At the DFT-PBEsol level, the Σ19 (331)[1-10] symmetric tilt grain boundary in fcc Ir (pulled along its normal at 0 K with the lateral lattice held, 28-site bicrystal 2.7 Å across at its narrowest with boundaries 13 Å apart, 450 eV cutoff, strain counted from the clean bicrystal's length, tension positive) shows a normal stress σ_n (ε = 15.75%) of 39.2 GPa.
According to DD-PBE0 on HSE06 geometries, a H–H defect pair (Hᵢ–Hᵢ) in θ-Al₂O₃ (C2/m) (charge -1, spin 1/2, about C1 symmetry, nucleus: H with 1 O at 1.50 Å, part of the defect and with the most spin) (remark: this charge is never the stable one) has an isotropic ¹H HFCC a_iso of 863 MHz, a ¹H dipolar hyperfine coupling T (A∥ = a_iso + 2T) of 9.56 MHz and an atomic spin population (Voronoi partitioning) of 0.523 electrons.
According to r2SCAN-D4/SMD//B3LYP-D4, F⁻ attack on a Si(OH)₃-N(CH₃)SiH₃ cluster representing SiCN with Si–N bond rupture in aqueous medium (3 further explicit waters, etchant at 1 mol/L, associative path) (remark: this method missed its lab check; the change with temperature is unreliable; ωB97M-V's Si-N barriers are far below those from measured etch rates) has a log10 of the Eyring rate constant per bond (s⁻¹) at 80 °C and 1 M etchant of 3.8.
At the r2SCAN ΔSCF level, an Al atom (bonded to 3 O at 1.74 to 2.04 Å and 1 N at 1.89 Å; 2.0 Å into the amorphous Al2O3 from the electrode's outer plane) in a stack of amorphous Al2O3 between TaN(001) electrodes (remark: atoms' shifts narrowly missed their lab check; one small model of the interface; the stack has a lower, rebuilt form; the oxide's binding energies are probably too high) shows an Al 2p core-electron binding energy (CEBE) from the Fermi level, with one-line calibration to experiment of 75.28 eV.